Simulation summary

DFT-PBEsol gives the (110) surface plane of TiPd4 [I4/m] (8.7 Å thick) a work function of 4.5 eV.
DFT (LDA) predicts that AuCu3 [I4/mmm] has a density of states within about 0.4 eV of the Fermi level of 0.270 states/eV per atom.
mBEEF predicts that Cs2AgAuCl2Br4 [I4/mmm] (remark: doubtful: it includes the strain energy of another functional's geometry) has a formation energy of -1.2 eV/atom.
DFT-PBEsol gives a neutral Pd vacancy (12-fold site) in La2Pd5Ge2 [P4/mmm] (36-atom cell) a density of states within about 0.4 eV of the Fermi level of 0.470 states/eV per atom.
rMS-RPBEl predicts that a substitutional manganese impurity at the silicon site (next to 2 Si and 6 Zr) in C49 ZrSi2 (1-in-36 replacement) (remark: doubtful: it includes the strain energy of another functional's geometry) has a substitution energy of 0.9 eV.
WC predicts that a neutral H interstitial in MgCd2HgS4 [Pm] (32-atom cell, from the pure elements) (remark: doubtful: it includes the strain energy of another functional's geometry) has a formation energy of 1.3 eV.
DFT-HSE06 predicts that Mg2HfGa5 [I4/mmm] (remark: doubtful: it includes the strain energy of another functional's geometry) has a formation energy of -0.2 eV/atom.
DFT-PBEsol predicts that Mg2YAu [Cmcm] has a calculated band gap of 0.0 eV.
PET-OMAD-S (machine-learned potential) gives the (11-20) surface plane of Ge2Si7C [R3m] (3.7 Å thick) a surface energy of 0.9 J/m2.
DFT-PBEsol predicts that KMgSbBr6 [P312] has a mean electronic relative permittivity of 3.706, a long-wavelength refractive index (mean over directions) of 1.925 and a birefringence (extraordinary less ordinary index) of -0.209.
MVS gives Zr2VCu3 [R-3m] a net magnetic moment of 0.3 μB/atom.
DFT-r2SCAN gives Li4SnPbI8 [P-1] (remark: doubtful: it includes the strain energy of another functional's geometry) an energy of mixing from Li2SnI4 and Li2PbI4 in the C2/m structure of 0.260 meV/atom.
rev-vdW-DF2 gives CaB2F8 [C2/m] (remark: doubtful) a hole mass (harmonic mean over directions) of 6.862 m_e.
MACE-MPA-0 (machine-learned potential) gives Hf3ZrN4O2 [Amm2] a bulk modulus of 127 GPa.
DFT-HSE06 predicts that a neutral silicon vacancy (3-fold site) in Sc3Si5 [P31m] (24-atom supercell, Sc-rich conditions) (remark: doubtful: it includes the strain energy of another functional's geometry) has a formation energy of -0.3 eV.
HISS gives the (0001) surface plane of Ag3ZnIn3 [P63/mmc] (11.1 Å thick) a work function of 4.2 eV.
DFT-r2SCAN predicts that Mn3FeNi12 [Cmmm] has a lattice constant a of 7.080 Å, a lattice constant b of 14.16 Å and a lattice constant c of 3.539 Å.
DFT-r2SCAN gives Cd3ZnS3Te [R3m] a mean electron effective mass of 0.15 m_e.
r2SCAN+SOC predicts that the (010) surface plane of Ca3Pt4Si2 [C2/m] (8.5 Å thick) has a surface energy of 1.2 J/m2.
DFT (LDA) predicts that Bi substituting for S (site 2 of 2) in 4H-ZnS [P63mc] (1 in 16) (remark: doubtful: it includes the strain energy of another functional's geometry) has a substitution energy of 3.8 eV.
DFT-r2SCAN predicts that the (001) surface of LiCrGe2O6 [C2/c] (10.2 Å film) has a surface energy of 1.3 J/m2.
LC-ωPBE gives a neutral oxygen vacancy (next to 1 Ge, 1 Hf and 1 Si) in Hf2GeSiO8 [Cmmm] (24-atom simulation cell) a calculated widest gap near the Fermi level of 8.126 eV and a calculated gap between filled and empty levels of 8.126 eV.
optB86b-vdW predicts that Sc8C3O [R-3m] has a density of states within about 0.4 eV of the Fermi level of 0.709 states/eV per atom.
DFT-r2SCAN gives a neutral selenium antisite on the platinum site in PtSeTe [P21/m] (24-atom simulation cell) a density of states within about 0.4 eV of the Fermi level of 0.307 states/eV per atom.